a learned potential, on a structure that the potential relaxed and DFT didn't run on WYN3 [R3, No. 146] finished: volume after relaxation with a machine-learning interatomic potential instead of DFT = 13.24 A^3/atom, MLFF formation energy E_form of the MLFF-optimised structure without DFT re-optimisation = -0.984 eV atom⁻¹, MLIP energy above competing phases (MLIP-relaxed structure, no DFT relaxation) = 36 meV/atom
r²SCAN+rVV10 run on ordered K2Te0.5Se0.5 [P4/mmm, No. 123] finished: net magnetization = 0.00 μB/atom
DFT (r2SCAN) run on CoCuO2 [P63/mmc, No. 194] finished: formation energy per atom = -1.11 eV atom⁻¹
G0W0 from r²SCAN run on ordered Ge0.875Si0.125O2 [Cmmm, No. 65] finished: bandgap calculated with G0W0 = 4.88 eV
DFT (r2SCAN) run on Pt5CoCaSb [P4/mmm, No. 123] finished: incompressibility = 166 GPa
hybrid DFT (HSE06) run on Sr4AsTe2Br [I4/mmm, No. 139] finished: computed band gap = 1.93 eV
DFT (PBEsol) run on NaCl-type ScO finished: calculated density = 4.72 g/cm3, decomposition energy (negative if stable) = 13 meV/atom, total density of states (TDOS) at E_F = 0.44 per eV per atom
DFT (r2SCAN) run on GaNi7O12 [R3, No. 146] finished: formation energy per atom = -1.18 eV atom⁻¹